Computed values

rhombohedral ordered PbZr$_{0.5}$Ti$_{0.5}$O$_{3}$ in R3m, #160, Ga-for-Ti substitution (Ga$_\text{Ti}$) | DD-RSH-CAM | off-center displacement of Ga (charge state +3) 0.15 Å